r²SCAN+rVV10 run on Ge(100)-(2×1) with one Cl on each dimer atom and adsorbed CF4, coverage 0.78 per nm², intact finished: net QTAIM charge of the adsorbate = -0.01 e, E_vac(after adsorption) − E_vac(before adsorption) = -0.01 eV
rev-vdW-DF2 run on TaBr5/Al-terminated Al3Ta(110) with an Ta precoverage of 17.9 nm⁻², 1.4 nm² cell (remark: an adsorbed state may be short-lived; it may split as it lands) finished: net atoms-in-molecules (AIM) charge of the adsorbate = -1.71 e, work function change upon adsorption, ΔΦ = 0.57 eV, ω_max of the adsorbate (harmonic) = 185 cm-1
rev-vdW-DF2 run on Hf(HN(CH3)2)CpN adsorbed on Hf/N-terminated HfN(100) finished: net atoms-in-molecules (AIM) charge of the adsorbate = -0.38 e, work-function difference between the surface with and without the adsorbate, one adsorbate per 1.54 nm² = -0.27 eV, ω_max of the adsorbate (harmonic) = 3155 cm-1
rev-vdW-DF2 run on CH3CH(CH3)OH adsorbed on Mo(110) precovered with 1.7 C6H6 per nm², 1.75 nm² cell finished: net atoms-in-molecules (AIM) charge of the adsorbate = -0.09 e, work function change upon adsorption, ΔΦ = -0.37 eV, ω_max of the adsorbate (harmonic) = 3277 cm-1
r²SCAN+rVV10 run on InMe3 adsorbed on InP(100)-(2×2), ending in P dimers with one H each, coverage 0.72 per nm², intact (remark: at best metastable, as a reacted form is lower in r2SCAN+rVV10) finished: net QTAIM charge of the adsorbate = -0.12 e, E_vac(after adsorption) − E_vac(before adsorption) = 0.25 eV
r²SCAN+rVV10 run on SiMe3(NMe2) adsorbed on GaN(10-10), with one F on each top Ga and one H on each top N, coverage 1.01 per nm², intact finished: net QTAIM charge of the adsorbate = 0.05 e, E_vac(after adsorption) − E_vac(before adsorption) = -0.35 eV
r²SCAN+rVV10 run on SiMe3F adsorbed on bare monoclinic ZrO2(-111), coverage 0.75 per nm², intact (remark: at best metastable, as a reacted form is lower in r2SCAN+rVV10) finished: net QTAIM charge of the adsorbate = 0.00 e, E_vac(after adsorption) − E_vac(before adsorption) = -0.82 eV
rev-vdW-DF2 run on ZrHCpCl2 adsorbed on Al-terminated D023-ZrAl3(110) finished: net atoms-in-molecules (AIM) charge of the adsorbate = -1.11 e, work-function difference between the surface with and without the adsorbate, one adsorbate per 1.47 nm² = -0.14 eV, ω_max of the adsorbate (harmonic) = 3166 cm-1
rev-vdW-DF2 run on Ir(CH2CCH2)(CO)3 on Ir(111) with 6.2 preadsorbed CH3C per nm², 1.61 nm² cell (remark: an adsorbed state may be short-lived) finished: net atoms-in-molecules (AIM) charge of the adsorbate = -0.74 e, work function change upon adsorption, ΔΦ = 0.44 eV, ω_max of the adsorbate (harmonic) = 2998 cm-1
rev-vdW-DF2 run on Si2H6 adsorbed on Ru/Si-terminated CsCl-type RuSi(110) precovered with 6.2 CO per nm², 0.97 nm² cell (remark: an adsorbate has partly split; an adsorbed state may be short-lived; it may split as it lands) finished: net atoms-in-molecules (AIM) charge of the adsorbate = 0.23 e, work function change upon adsorption, ΔΦ = -0.29 eV, ω_max of the adsorbate (harmonic) = 2160 cm-1
rev-vdW-DF2 run on ZnF/Pt(111) finished: net atoms-in-molecules (AIM) charge of the adsorbate = 0.24 e, work-function difference between the surface with and without the adsorbate, one adsorbate per 1.29 nm² = 0.69 eV, ω_max of the adsorbate (harmonic) = 630 cm-1
rev-vdW-DF2 run on RhCl3 on H/Rh(111) at an H precoverage of 11.9 atoms/nm², 1.01 nm² cell finished: net atoms-in-molecules (AIM) charge of the adsorbate = -0.63 e, work function change upon adsorption, ΔΦ = 0.26 eV, ω_max of the adsorbate (harmonic) = 270 cm-1
r²SCAN+rVV10 run on SiH3(NiPr2) on fluorinated anatase TiO2(101) (5.2 terminal and 5.2 bridging F per nm²), coverage 0.86 per nm², intact (remark: the gap nearly closes, so it's sensitive to the cell and method) finished: net QTAIM charge of the adsorbate = 0.49 e, E_vac(after adsorption) − E_vac(before adsorption) = -1.54 eV, absolute Hirshfeld spin moment of the adsorbate = 0.44 μB
r²SCAN+rVV10 run on Hf(NMe2)4 adsorbed on AlN(0001), with three F for every four top Al atoms, coverage 1.00 per nm², intact (remark: partly dissociated, with a bond stretched by over 18%; the slab has an unscreened polarization field; a bond of the surface opens) finished: net QTAIM charge of the adsorbate = 0.09 e, E_vac(after adsorption) − E_vac(before adsorption) = -1.09 eV
r²SCAN+rVV10 run on BH3/cubic TaN(100) adsorption system (bare surface, distorted), coverage 0.65 per nm², intact (remark: the thin slab distorts; the surface is metastable, as it has a lower form) finished: net QTAIM charge of the adsorbate = 0.12 e, adsorption-induced work function change = 0.13 eV
r²SCAN+rVV10 run on HNMe2 adsorbed on α-cristobalite SiO2(101) with 4.9 Cl per nm², coverage 0.61 per nm², intact finished: net QTAIM charge of the adsorbate = 0.00 e, E_vac(after adsorption) − E_vac(before adsorption) = -0.12 eV
rev-vdW-DF2 run on Ru(dmpd)2 adsorbed on Ru(0001) precovered with 5.0 H per nm², 1.59 nm² cell, dmpd: 2,4-dimethylpentadienyl (remark: the search may have missed a lower arrangement of the layer) finished: net atoms-in-molecules (AIM) charge of the adsorbate = -0.12 e, work function change upon adsorption, ΔΦ = -1.33 eV
rev-vdW-DF2 run on atomic I coadsorbed with a pre-existing F adlayer (14.8 atoms nm⁻²) on Si-terminated Mo3Si(110), 1.35 nm² cell (remark: the surface itself rearranges; the layer has a lower arrangement that the search missed; may include a further rebuilding of the surface) finished: net atoms-in-molecules (AIM) charge of the adsorbate = -0.15 e, work function change upon adsorption, ΔΦ = -0.26 eV, ω_max of the adsorbate (harmonic) = 124 cm-1
r²SCAN+rVV10 run on SiH2(NEt2)2 adsorbed on hydroxylated β-Ga2O3(010), with 5.8 terminal OH and 5.8 bridging OH per nm², coverage 0.49 per nm², intact (remark: at best metastable, as a reacted form is lower in r2SCAN+rVV10) finished: net QTAIM charge of the adsorbate = 0.08 e, E_vac(after adsorption) − E_vac(before adsorption) = -0.34 eV
rev-vdW-DF2 run on adsorbed SiH2I2 on the Si-terminated (111) surface of C54-phase TiSi2 at a CH3CH(CH3)O precoverage of 4.4 nm⁻², 1.36 nm² cell (remark: the surface itself rearranges; the layer rearranges into a lower form than its reference; an adsorbed state may be short-lived; the search may have missed a lower arrangement of the layer) finished: net atoms-in-molecules (AIM) charge of the adsorbate = 0.03 e, work function change upon adsorption, ΔΦ = 0.00 eV, ω_max of the adsorbate (harmonic) = 2200 cm-1
rev-vdW-DF2 run on Al(CH3CH(CH2)CH3)(acac) adsorbed on Al-terminated Ni2Al3(10-11), acac: acetylacetonate finished: net atoms-in-molecules (AIM) charge of the adsorbate = -2.40 e, work-function difference between the surface with and without the adsorbate, one adsorbate per 1.93 nm² = -0.10 eV, ω_max of the adsorbate (harmonic) = 3025 cm-1
r²SCAN+rVV10 run on AsH3/hydroxylated m-HfO2(001), bridging OH density 7.6 nm⁻², coverage 0.95 per nm², intact finished: net QTAIM charge of the adsorbate = 0.07 e, E_vac(after adsorption) − E_vac(before adsorption) = -0.41 eV
rev-vdW-DF2 run on TiI4 adsorbed on Al-terminated Al3Ti(110) precovered with 17.1 Al per nm², 1.4 nm² cell (remark: an adsorbed state may be short-lived; it may split as it lands) finished: net atoms-in-molecules (AIM) charge of the adsorbate = -1.45 e, work function change upon adsorption, ΔΦ = 0.25 eV, ω_max of the adsorbate (harmonic) = 190 cm-1
r²SCAN+rVV10 run on O3 on clean TiC(100), coverage 0.82 per nm², intact (remark: at best metastable, as a reacted form is lower in r2SCAN+rVV10) finished: net QTAIM charge of the adsorbate = -0.93 e, adsorption-induced work function change = 0.65 eV